Relaxed structures from a DFT study of interstitial H in amorphous In-Zn oxide (In:Zn = 1:1)

They can include metastable forms and reference structures, such as a clean host or a free molecule. Learned potentials proposed many of the starting structures, and made any amorphous part.

A periodic cell (HIn36O90Zn36, charge +1), relaxed in r2SCAN:
163
Lattice="12.8149 0 0 0 12.8149 0 0 0 12.8149" pbc="T T T"
O 1.659 2.179 0.104
O 11.129 11.955 0.308
O 1.102 11.668 0.447
O 3.051 9.354 0.589
In 9.731 10.411 0.639
In 5.242 12.66 0.638
O 6.538 1.532 0.821
Zn 4.906 9 0.911
O 8.963 3.809 1.021
Zn 12.467 2.219 1.063
Zn 7.597 5.172 1.232
In 4.649 5.498 1.294
O 0.693 6.411 1.295
O 5.68 10.764 1.34
O 11.707 3.922 1.434
O 3.885 3.45 1.471
O 8.28 6.952 1.488
In 10.405 7.134 1.525
Zn 12.51 12.439 1.571
In 8.414 0.818 1.73
O 5.533 7.447 1.833
Zn 2.127 10.552 1.779
O 10.759 9.078 1.903
In 2.414 2.021 2.228
O 8.849 11.648 2.214
O 4.194 0.874 2.38
O 0.467 1.181 2.428
O 10.245 1.589 2.509
In 5.604 2.532 2.498
O 6.234 4.583 2.496
Zn 1.724 7.299 2.67
Zn 7.03 10.938 2.693
In 9.934 3.714 2.873
In 12.757 5.026 2.856
Zn 7.241 7.8 2.891
O 3.393 6.19 2.955
O 1.188 9.095 2.978
O 10.715 5.898 3.117
O 12.136 11.376 3.08
O 1.537 3.589 3.318
Zn 12.096 9.438 3.307
H 10.644 1.306 3.364
O 7.294 1.548 3.398
O 2.523 11.563 3.441
Zn 4.631 7.497 3.646
O 7.511 9.447 3.823
Zn 10.418 11.945 3.762
O 11.577 3.543 4.147
Zn 4.099 12.588 4.057
Zn 0.134 2.225 4.322
O 0.92 6.191 4.292
O 5.959 11.804 4.261
O 8.538 4.462 4.376
In 2.809 4.792 4.435
Zn 2.388 9.767 4.411
O 4.649 3.625 4.537
In 6.406 4.878 4.528
O 6.363 6.976 4.506
O 4.126 9.057 4.513
In 0.664 12.199 4.508
Zn 9.736 6.107 4.748
O 11.599 0.514 4.822
O 1.626 1.182 4.906
O 11.136 9.8 5.025
O 9.068 12.075 5.145
In 7.278 0.435 5.203
In 9.093 9.769 5.277
In 5.753 9.995 5.362
O 9.163 7.645 5.733
O 1.173 10.535 5.739
O 4.311 0.792 5.8
Zn 5.044 2.589 6.149
Zn 11.29 3.639 6.063
O 7.065 2.307 6.216
O 2.795 5.68 6.32
O 0.306 3.933 6.445
In 0.618 6.027 6.389
In 8.484 3.848 6.507
O 10.207 5.208 6.469
In 7.141 7.339 6.529
Zn 12.405 9.584 6.503
Zn 2.458 1.03 6.582
O 6.698 5.174 6.583
O 7.45 9.676 6.581
In 10.615 0.249 6.663
O 10.102 2.32 6.973
O 4.582 10.625 7.016
O 12.29 7.655 7.077
Zn 2.587 10.492 7.204
Zn 4.893 12.477 7.308
O 6.906 12.688 7.257
Zn 3.641 7.207 7.364
O 5.399 7.95 7.46
In 10.305 7.035 7.599
O 12.455 0.606 7.684
Zn 0.263 2.433 7.707
O 2.398 8.644 7.734
O 9.838 11.394 7.688
O 2.233 2.688 7.89
Zn 7.91 11.188 7.891
O 2.467 12.357 7.862
O 5.095 3.014 8.065
Zn 2.525 4.637 8.109
Zn 5.57 4.941 8.193
O 8.232 6.84 8.246
O 12.694 10.183 8.386
In 6.884 1.784 8.477
O 0.994 5.883 8.546
Zn 5.341 9.558 8.503
O 8.233 3.67 8.575
O 3.902 5.823 8.811
In 0.923 8.105 9.032
O 10.125 8.672 9.027
In 0.724 12.196 9.031
O 5.008 0.518 9.062
In 9.968 2.594 9.204
In 3.512 1.901 9.304
O 12.02 3.102 9.302
In 10.823 10.588 9.3
O 8.763 0.892 9.366
Zn 8.179 8.397 9.392
O 7.212 10.021 9.378
Zn 12.34 5.115 9.511
O 10.602 5.924 9.457
In 8.37 5.408 9.855
O 6.209 5.433 10.017
O 4.629 10.223 10.233
O 1.647 1.006 10.316
O 11.698 12.21 10.389
Zn 4.753 12.18 10.489
O 1.369 10.746 10.59
O 6.659 2.231 10.656
In 4.463 6.624 10.722
O 3.69 3.306 10.768
O 2.63 7.746 10.769
O 12.799 7.678 10.832
Zn 7.744 0.438 10.925
Zn 5.534 3.824 10.922
In 10.687 7.622 10.888
In 0.528 2.629 10.96
O 9.352 3.803 11.02
O 8.521 7.227 10.987
O 0.226 4.676 11.397
In 2.962 9.742 11.39
In 6.534 10.046 11.396
O 10.796 9.702 11.553
O 6.435 12.106 11.625
Zn 10.677 0.494 11.748
O 5.665 8.1 11.886
In 12.539 10.817 11.867
O 11.65 2.154 12.103
In 1.278 6.487 12.093
O 3.724 12.334 12.109
Zn 1.999 0.275 12.171
In 7.796 2.893 12.293
In 10.91 4.281 12.352
O 3.366 5.639 12.398
O 8.922 0.992 12.451
Zn 3.067 3.58 12.514
O 10.786 6.334 12.542
Zn 7.514 7.62 12.585
O 6.324 4.552 12.654
O 8.022 9.54 12.748

A periodic cell (HIn36O90Zn36, charge +1), relaxed in HSE06:
163
Lattice="12.8149 0 0 0 12.8149 0 0 0 12.8149" pbc="T T T"
O 1.653 2.219 0.106
O 11.123 11.945 0.319
O 1.087 11.703 0.442
O 3.077 9.436 0.524
In 9.73 10.408 0.64
In 5.267 12.672 0.638
O 6.559 1.527 0.835
Zn 4.907 9.018 0.888
Zn 12.542 2.277 1.031
O 8.982 3.829 1.024
Zn 7.587 5.161 1.236
In 4.633 5.495 1.327
O 0.74 6.367 1.274
O 5.687 10.787 1.344
O 11.71 3.934 1.43
O 3.899 3.447 1.48
O 8.259 6.952 1.467
In 10.37 7.125 1.519
Zn 12.503 12.45 1.588
In 8.406 0.806 1.748
O 5.498 7.454 1.83
Zn 2.126 10.572 1.751
O 10.748 9.059 1.881
In 2.427 2.031 2.222
O 8.84 11.643 2.206
O 4.193 0.893 2.398
O 0.477 1.204 2.411
In 5.612 2.525 2.488
O 6.224 4.575 2.503
O 10.193 1.598 2.563
Zn 1.712 7.281 2.667
Zn 7.02 10.941 2.719
In 9.946 3.718 2.868
In 12.762 5.017 2.851
Zn 7.211 7.791 2.873
O 1.191 9.088 2.943
O 3.395 6.187 2.983
O 10.711 5.903 3.105
O 12.148 11.38 3.094
O 1.557 3.588 3.323
Zn 12.091 9.441 3.277
H 10.594 1.314 3.408
O 7.254 1.504 3.405
O 2.52 11.563 3.437
Zn 4.637 7.496 3.665
O 7.511 9.428 3.807
Zn 10.428 11.933 3.805
O 11.585 3.543 4.132
Zn 4.102 12.594 4.061
Zn 0.131 2.204 4.294
O 0.898 6.179 4.284
O 5.953 11.786 4.298
O 8.54 4.442 4.373
In 2.818 4.786 4.441
Zn 2.385 9.766 4.375
In 6.416 4.869 4.529
O 6.371 6.954 4.501
O 4.125 9.057 4.525
In 0.669 12.182 4.524
O 4.657 3.65 4.565
Zn 9.732 6.092 4.746
O 11.592 0.487 4.851
O 1.595 1.156 4.93
O 11.106 9.79 5.003
In 7.28 0.418 5.218
In 9.069 9.741 5.242
O 9.053 12.053 5.164
In 5.731 9.99 5.393
O 9.156 7.634 5.734
O 1.17 10.508 5.725
O 4.297 0.799 5.813
Zn 11.274 3.635 6.046
O 7.084 2.292 6.224
Zn 5.063 2.579 6.153
O 2.771 5.686 6.309
O 0.282 3.921 6.449
In 0.604 5.995 6.37
In 8.48 3.841 6.511
O 10.195 5.203 6.468
In 7.139 7.327 6.524
Zn 12.387 9.579 6.481
Zn 2.452 1.027 6.597
O 6.712 5.171 6.576
O 7.451 9.674 6.559
In 10.622 0.256 6.692
O 10.098 2.318 6.975
O 4.567 10.634 7.028
O 12.285 7.635 7.062
Zn 2.567 10.483 7.217
Zn 4.887 12.484 7.317
O 6.9 12.691 7.27
Zn 3.635 7.212 7.38
O 5.395 7.971 7.406
In 10.292 7.027 7.595
O 12.446 0.611 7.713
Zn 0.264 2.438 7.727
O 9.846 11.429 7.734
O 2.404 8.646 7.802
O 2.242 2.692 7.904
Zn 7.92 11.183 7.87
O 2.432 12.343 7.864
O 5.119 3.008 8.073
Zn 2.532 4.652 8.102
Zn 5.589 4.93 8.203
O 8.228 6.846 8.241
O 12.691 10.173 8.377
In 6.886 1.777 8.486
O 0.977 5.87 8.517
Zn 5.341 9.56 8.496
O 8.24 3.686 8.574
O 3.923 5.825 8.809
In 0.849 8.069 8.96
O 10.146 8.671 9.024
In 0.717 12.204 9.043
O 4.983 0.528 9.069
In 9.955 2.609 9.2
In 3.518 1.921 9.319
O 11.997 3.107 9.306
In 10.842 10.58 9.304
O 8.759 0.921 9.375
O 10.6 5.937 9.444
Zn 8.206 8.399 9.393
O 7.2 10.002 9.363
Zn 12.332 5.115 9.51
In 8.377 5.417 9.851
O 6.219 5.433 10.031
O 4.613 10.229 10.243
O 1.627 1.034 10.31
O 11.698 12.2 10.398
Zn 4.749 12.184 10.505
O 1.374 10.777 10.613
O 6.688 2.231 10.663
In 4.476 6.587 10.739
O 3.705 3.325 10.761
O 12.812 7.638 10.787
O 2.643 7.675 10.802
Zn 7.745 0.453 10.945
In 0.505 2.634 10.947
Zn 5.558 3.806 10.934
In 10.707 7.62 10.885
O 9.361 3.82 11.022
O 8.55 7.22 10.979
In 2.932 9.666 11.315
O 0.23 4.669 11.386
In 6.535 10.048 11.371
O 10.837 9.691 11.553
O 6.445 12.088 11.618
Zn 10.684 0.502 11.778
O 5.677 8.11 11.867
In 12.539 10.841 11.873
O 11.652 2.166 12.102
In 1.284 6.461 12.076
O 3.772 12.571 12.104
Zn 1.988 0.293 12.162
In 7.822 2.898 12.3
In 10.902 4.292 12.36
O 3.404 5.625 12.417
O 8.923 1.001 12.473
Zn 3.089 3.575 12.512
O 10.806 6.343 12.547
Zn 7.526 7.641 12.558
O 6.354 4.517 12.656
O 8.044 9.558 12.698
